Relaxed structures from a DFT study of the step TiCl2* → TiCl* + Cl* (earlier: TiCl4 dissociates at its bond to Cl, then the fragment gives Cl to the face) on bare Ru(0001)

They can include metastable forms, forms that only their symmetry keeps from distorting, and reference structures, such as a clean host or a free molecule. Many lattices were held, and may come from another functional. Learned potentials proposed many of the starting structures, and made any amorphous part.

A slab (4 Cl, 64 Ru and 1 Ti atoms), relaxed in r2SCAN+rVV10 with the first 32 atoms held:
69
Lattice="10.788 0 0 -5.394 9.3427 0 0 0 20" pbc="T T F"
Ru 0 1.557 4.75
Ru 2.697 1.557 4.75
Ru 5.394 1.557 4.75
Ru 8.091 1.557 4.75
Ru -1.348 3.893 4.75
Ru 1.349 3.893 4.75
Ru 4.046 3.893 4.75
Ru 6.743 3.893 4.75
Ru -2.697 6.229 4.75
Ru 0 6.229 4.75
Ru 2.697 6.229 4.75
Ru 5.394 6.229 4.75
Ru -4.045 8.564 4.75
Ru -1.348 8.564 4.75
Ru 1.349 8.564 4.75
Ru 4.046 8.564 4.75
Ru 1.349 0.779 6.876
Ru 4.045 0.779 6.876
Ru 6.743 0.779 6.876
Ru 9.44 0.779 6.876
Ru 0 3.114 6.876
Ru 2.697 3.114 6.876
Ru 5.394 3.114 6.876
Ru 8.091 3.114 6.876
Ru -1.348 5.45 6.876
Ru 1.349 5.45 6.876
Ru 4.046 5.45 6.876
Ru 6.743 5.45 6.876
Ru -2.697 7.786 6.876
Ru 0 7.786 6.876
Ru 2.697 7.786 6.876
Ru 5.394 7.786 6.876
Ru 0.013 1.56 9.022
Ru 2.699 1.559 8.997
Ru 5.401 1.557 9.001
Ru 8.097 1.573 9.002
Ru -1.353 3.872 8.978
Ru 1.354 3.879 8.985
Ru 4.065 3.891 9.005
Ru 6.743 3.89 9.008
Ru -2.693 6.219 8.999
Ru 0.002 6.222 8.996
Ru 2.703 6.223 8.998
Ru 5.406 6.223 9.008
Ru 4.072 8.547 8.999
Ru -4.064 8.555 8.985
Ru -1.341 8.568 9
Ru 1.357 8.565 8.999
Ru 4.04 0.801 11.044
Ru 5.422 3.095 11.044
Ru 1.363 5.423 11.05
Ru 6.729 5.428 11.041
Ru -0.023 7.779 11.04
Ru 2.709 7.797 11.039
Ru 1.422 0.733 11.078
Ru 9.394 0.74 11.131
Ru 6.743 0.795 11.059
Ru 2.707 3.113 11.091
Ru 8.092 3.141 11.055
Ru -0.017 3.169 11.089
Ru -1.351 5.442 11.063
Ru 4.055 5.443 11.059
Ru -2.697 7.792 11.068
Ru 5.425 7.775 11.051
Ti 0.152 1.672 12.931
Cl 2.715 4.734 12.993
Cl -1.328 7.015 12.983
Cl 2.66 9.304 13.019
Cl 0.409 2.093 15.114

A slab (4 Cl, 64 Ru and 1 Ti atoms), relaxed in rev-vdW-DF2 with the first 32 atoms held:
69
Lattice="10.788 0 0 -5.394 9.3427 0 0 0 20" pbc="T T F"
Ru 0 1.557 4.75
Ru 2.697 1.557 4.75
Ru 5.394 1.557 4.75
Ru 8.091 1.557 4.75
Ru -1.348 3.893 4.75
Ru 1.349 3.893 4.75
Ru 4.046 3.893 4.75
Ru 6.743 3.893 4.75
Ru -2.697 6.229 4.75
Ru 0 6.229 4.75
Ru 2.697 6.229 4.75
Ru 5.394 6.229 4.75
Ru -4.045 8.564 4.75
Ru -1.348 8.564 4.75
Ru 1.349 8.564 4.75
Ru 4.046 8.564 4.75
Ru 1.349 0.779 6.876
Ru 4.045 0.779 6.876
Ru 6.743 0.779 6.876
Ru 9.44 0.779 6.876
Ru 0 3.114 6.876
Ru 2.697 3.114 6.876
Ru 5.394 3.114 6.876
Ru 8.091 3.114 6.876
Ru -1.348 5.45 6.876
Ru 1.349 5.45 6.876
Ru 4.046 5.45 6.876
Ru 6.743 5.45 6.876
Ru -2.697 7.786 6.876
Ru 0 7.786 6.876
Ru 2.697 7.786 6.876
Ru 5.394 7.786 6.876
Ru 0.011 1.559 9.029
Ru 2.699 1.559 9.002
Ru 5.398 1.557 9.005
Ru 8.097 1.572 9.007
Ru -1.353 3.873 8.985
Ru 1.353 3.881 8.991
Ru 4.064 3.891 9.011
Ru 6.743 3.89 9.013
Ru -2.694 6.22 9.005
Ru 0.002 6.222 9.001
Ru 2.701 6.224 9.003
Ru 5.406 6.225 9.014
Ru 4.07 8.548 9.005
Ru -4.064 8.556 8.992
Ru -1.341 8.57 9.005
Ru 1.355 8.563 9.004
Ru 1.421 0.734 11.093
Ru 9.397 0.743 11.143
Ru 4.043 0.802 11.06
Ru 6.737 0.795 11.073
Ru 2.706 3.108 11.105
Ru 5.422 3.095 11.06
Ru 8.091 3.139 11.073
Ru -0.016 3.169 11.104
Ru -1.352 5.44 11.077
Ru 1.36 5.427 11.067
Ru 4.058 5.446 11.073
Ru 6.728 5.429 11.058
Ru -2.7 7.792 11.082
Ru -0.02 7.78 11.057
Ru 2.708 7.793 11.055
Ru 5.424 7.775 11.069
Ti 0.155 1.675 12.952
Cl 2.714 4.731 13.002
Cl -1.329 7.01 12.993
Cl 2.647 9.297 13.023
Cl 0.42 2.114 15.136

A slab (4 Cl, 64 Ru and 1 Ti atoms), relaxed in PBEsol with the first 32 atoms held:
69
Lattice="10.788 0 0 -5.394 9.3427 0 0 0 20" pbc="T T F"
Ru 0 1.557 4.75
Ru 2.697 1.557 4.75
Ru 5.394 1.557 4.75
Ru 8.091 1.557 4.75
Ru -1.348 3.893 4.75
Ru 1.349 3.893 4.75
Ru 4.046 3.893 4.75
Ru 6.743 3.893 4.75
Ru -2.697 6.229 4.75
Ru 0 6.229 4.75
Ru 2.697 6.229 4.75
Ru 5.394 6.229 4.75
Ru -4.045 8.564 4.75
Ru -1.348 8.564 4.75
Ru 1.349 8.564 4.75
Ru 4.046 8.564 4.75
Ru 1.349 0.779 6.876
Ru 4.045 0.779 6.876
Ru 6.743 0.779 6.876
Ru 9.44 0.779 6.876
Ru 0 3.114 6.876
Ru 2.697 3.114 6.876
Ru 5.394 3.114 6.876
Ru 8.091 3.114 6.876
Ru -1.348 5.45 6.876
Ru 1.349 5.45 6.876
Ru 4.046 5.45 6.876
Ru 6.743 5.45 6.876
Ru -2.697 7.786 6.876
Ru 0 7.786 6.876
Ru 2.697 7.786 6.876
Ru 5.394 7.786 6.876
Ru 0.013 1.56 9.002
Ru 2.7 1.558 8.976
Ru 5.399 1.558 8.979
Ru 8.097 1.573 8.983
Ru -1.354 3.872 8.959
Ru 1.353 3.88 8.967
Ru 4.064 3.89 8.985
Ru 6.743 3.889 8.989
Ru -2.694 6.219 8.979
Ru 0.004 6.222 8.976
Ru 2.702 6.224 8.977
Ru 5.406 6.224 8.987
Ru 4.072 8.547 8.982
Ru -4.065 8.554 8.964
Ru -1.34 8.57 8.98
Ru 1.356 8.564 8.978
Ru 1.423 0.73 11.037
Ru 4.043 0.805 11.009
Ru 6.744 0.794 11.025
Ru 5.421 3.094 11.009
Ru 8.091 3.145 11.023
Ru -1.353 5.446 11.028
Ru 1.365 5.423 11.018
Ru 4.054 5.44 11.024
Ru 6.727 5.426 11.007
Ru -2.697 7.79 11.031
Ru -0.027 7.777 11.01
Ru 2.709 7.802 11.009
Ru 5.426 7.775 11.019
Ru 9.398 0.743 11.094
Ru 2.707 3.113 11.059
Ru -0.019 3.172 11.051
Ti 0.174 1.678 12.882
Cl 2.716 4.72 12.905
Cl -1.341 7.01 12.896
Cl 2.643 9.304 12.92
Cl 0.434 2.051 15.065
